{"formula": "O-atom transfer RuCl₂(CO)₂(g) + N₂O(g) → RuOCl₂(CO)₂(g) + N₂(g)", "xc": "transition-state theory with Eckart tunneling on r2SCAN-D4//ωB97X-D3(BJ)", "remark": "the same calculation in ωB97M-V missed its lab check on rates; a far lower saddle may exist", "log10 of the high-pressure-limit rate constant (cm³ molecule⁻¹ s⁻¹) at 100 °C": -23.9, "log10 of the high-pressure-limit rate constant (cm³ molecule⁻¹ s⁻¹) at 200 °C": -21.6, "log10 of the high-pressure-limit rate constant (cm³ molecule⁻¹ s⁻¹) at 300 °C": -20.1, "log10 of the high-pressure-limit rate constant (cm³ molecule⁻¹ s⁻¹) at 400 °C": -18.9}